| formula | symmetry | theory | remark | result |
|---|---|---|---|---|
| Sc₆Rh₅Ge | No. 71 | DFT (r2SCAN) | - | permittivity at 633 nm (ε1) -4.2; permittivity at 633 nm (ε2) 8.1 |
| W3Mo | P4/mmm | DFT (r2SCAN) | - | reflectance (450 nm) 53 %; reflectance (550 nm) 56 %; reflectance (633 nm) 56 %; reflectance (650 nm) 56 % |
| ZrTi2Ni4As4 | Pm | DFT (r2SCAN) | - | resistivity times mean free path along worst axis 98.5 ×10⁻¹⁶ Ω m² |
| VSbTe4 | C2/m | r2SCAN+rVV10 | - | plasma frequency 2.55 eV; rms Fermi velocity 4.51 ×10⁵ m/s; resistivity times mean free path 37.9 ×10⁻¹⁶ Ω m²; lowest plasma frequency 1.72 eV; highest plasma frequency 3.33 eV; resistivity times mean free path along best axis 24.8 ×10⁻¹⁶ Ω m² |
| platinum ditelluride | No. 186 | r2SCAN+rVV10 | - | mean Bader charge (Pt) -0.43 e; mean Bader charge (Te) 0.22 e |
| Sc2CoNiAl | Imm2 | DFT (r2SCAN) | - | interband ε2 (0.5 eV) 48; interband ε2 (0.75 eV) 32; interband ε2 (1 eV) 23; interband ε2 (1.25 eV) 21; interband ε2 (1.5 eV) 24; interband ε2 (2 eV) 22 |
| Fe₂Pt₃Cu | No. 123 | DFT (r2SCAN) | - | absorption of a small sphere in water (400 to 700 nm) 12 μm²/μm³; absorption of a small sphere in water (700 to 1350 nm) 4.8 μm²/μm³ |
| C₄H₈MnN₂O₆ | No. 15 | r2SCAN+U+rVV10 | - | Neel temperature 9.0 K; mean field temperature 12 K; Curie Weiss temperature -13 K; magnon bandwidth 1.3 meV; fastest magnon speed 0.72 km/s; slowest magnon speed 0.57 km/s |
| Cs₃AuSe₂ | No. 167 | r2SCAN+rVV10 | - | distance to the next valence band 0.00 eV |
| Li₅InO₄ | No. 10 | DFT (r2SCAN) | - | electron mass (at 21° from [101]) 0.49 m_e; electron mass (along b) 0.52 m_e; electron mass (at 18° from [10−1]) 0.65 m_e |
| BaGaSbF | No. 129 | r2SCAN+rVV10 | - | states at Fermi level with spin-orbit coupling 0.17 per eV per atom |
| Y₂PdAl₆ | No. 164 | DFT (r2SCAN) | - | reflectance (450 nm) 56 %; reflectance (550 nm) 56 %; reflectance (633 nm) 56 %; reflectance (650 nm) 57 % |
| Cu₂HgSnSeS₃ | No. 8 | HSE06 with spin–orbit coupling | - | mean electron effective mass 0.11 m_e |
| C₁₈H₈CuF₄N₂O₄ | No. 2 | r2SCAN+rVV10 | - | calculated least direct gap 2.04 eV |
| Ca₃ZnMnO₆ | No. 167 | r2SCAN+U | - | electrons per atom (filled shells, Zn 3d) 10; band centre from the valence band top (filled shells, Zn 3d) -4.71 eV; electrons per atom (filled shells, Mn 3d) 4.8; band centre from the valence band top (filled shells, Mn 3d) -3.61 eV; electrons per atom (filled shells, O 2p) 5.2; band centre from the valence band top (filled shells, O 2p) -2.03 eV |
| AgPN₂ | No. 122 | GW (G₀W₀@r2SCAN) | - | calculated least direct gap 4.25 eV; quasiparticle weight at valence top 0.79; quasiparticle weight at conduction bottom 0.82; calculated band gap with spin-orbit coupling 3.41 eV; calculated least direct gap with spin-orbit coupling 4.15 eV |
| Sr₅AuZn₂ | No. 140 | DFT (r2SCAN) | metallic, and in good metals electrons carry most of the heat | bulk over shear modulus 2.22; longitudinal sound speed 2.95 km/s; transverse sound speed 1.56 km/s; mean sound speed 1.75 km/s; Debye temperature 160 K; minimum lattice thermal conductivity 0.32 W/(m K) |
| Ca₂NiNbO₆ | No. 11 | r2SCAN+U | - | net magnetic moment 0.1 μB/atom |
| Pd₈Pt₂Sn | No. 12 | DFT (r2SCAN) | - | absorption of a small sphere in water (400 to 700 nm) 16 μm²/μm³; absorption of a small sphere in water (700 to 1350 nm) 3.1 μm²/μm³ |
| Ca2PdPt | P4/mmm | DFT (r2SCAN) | - | shear modulus 26.5 GPa; Young's modulus 70.7 GPa; Poisson ratio 0.33; density 7.52 g/cm³; hydrostatic bulk modulus 70.8 GPa; universal anisotropy index 0.41 |
| Ag₂MnAsS₄ | No. 82 | DFT (r2SCAN) | - | electrons per atom (filled shells, As 4p) 2.6; electrons per atom (filled shells, S 3p) 4.8; band centre from the Fermi level (filled shells, S 3p) -3.65 eV |
| AgIn₃Sn₂S₈ | No. 160 | DFT (r2SCAN) | - | states at Fermi level with spin-orbit coupling 0.05 per eV per atom |
| Y₈Zn₂In | No. 12 | DFT (r2SCAN) | - | bulk modulus 49 GPa |
| Sr3Ag4In2 | C2/m | DFT (r2SCAN) | - | absorption of a small sphere in water (400 to 700 nm) 34 μm²/μm³; absorption of a small sphere in water (700 to 1350 nm) 5.6 μm²/μm³ |
| NaH₄I | No. 71 | r2SCAN+rVV10 shifted to the HSE06 gap | - | refractive index at 589 nm (along a) 1.59; refractive index at 589 nm (along b) 1.62; refractive index at 589 nm (along c) 1.52 |
| Rh₅IrPt₄ | No. 123 | DFT (r2SCAN) | - | resistivity times mean free path along worst axis 7.87 ×10⁻¹⁶ Ω m²; spin polarisation of current -11 % |
| SrPuI4 | C2/m | r2SCAN+rVV10 | - | field gradient Vzz (Sr) 0.87 ×10²¹ V/m²; field gradient's asymmetry (Sr) 0.55; quadrupole coupling size (Sr) 6.45 MHz; highest NQR line (Sr) 1.05 MHz |
| PtAu₆In | No. 38 | DFT (r2SCAN) | - | electrons per atom (filled shells, Pt 5d) 9.2; band centre from the Fermi level (filled shells, Pt 5d) -2.73 eV; electrons per atom (filled shells, Au 5d) 9.7; band centre from the Fermi level (filled shells, Au 5d) -4.50 eV; electrons per atom (filled shells, In 5s) 1.3; band centre from the Fermi level (filled shells, In 5s) -6.42 eV |
| Rb2NaBO3 | C2 | DFT (r2SCAN) | - | volume 17 Å³/atom |
| TiNbC₂ | No. 123 | DFT (r2SCAN) | - | states at the Fermi level per eV per atom of its element (Ti 3d) 0.44; states at the Fermi level per eV per atom of its element (Nb 4d) 0.42; states at the Fermi level per eV per atom of its element (C 2p) 0.15 |
| Ca₄Pt₂Au | No. 166 | DFT (r2SCAN) | metallic, and in good metals electrons carry most of the heat | bulk over shear modulus 2.28; longitudinal sound speed 3.50 km/s; transverse sound speed 1.84 km/s; mean sound speed 2.06 km/s; Debye temperature 211 K; minimum lattice thermal conductivity 0.47 W/(m K) |
| Tl₂CdMnCl₆ | No. 148 | r2SCAN+U+rVV10 | - | electron mass (in the ab plane) 0.54 m_e; electron mass (along c) 0.45 m_e |